Simulation summary

Compound, Space group, Theory, Remark, ρ [g/cc], ⟨d_NN⟩ [angstrom], Unit-cell parameter a [angstrom], Lattice parameter b [angstrom], c-axis lattice parameter [angstrom], Conventional unit cell angle β [°]
lead manganese tungstate, P21/c, DFT-PBEsol, not the ground state, 9.630, 2.070, 5.702, 5.666, 9.812, 125.4